The (F_{i} + Ti_{Si}) complex in 4H-silicon carbide (ground-state structure at each charge state q) was studied in r²SCAN (remark: its two charges lie on unlike sites or axes; not checked against measurements), where its (1−/1+) charge transition level above the VBM equals 0.81 eV, its ∂(ε(+1/-1) − E_VBM)/∂P equals -4 meV/GPa and its pressure coefficient of EC − ε(+1/-1) equals 6 meV/GPa. Within rev-vdW-DF2, O-precovered Ir(211) (3.7 O per nm²) with adsorbed CH2C(O)CC(CH)O (periodic surface cell of 1.09 square nanometres) is found to have a net charge of the adsorbed species by Bader analysis of -0.92 e, a work-function difference between the surface with and without the adsorbate of -0.51 eV and a maximum harmonic vibrational wavenumber of the adsorbate of 3075 1/cm.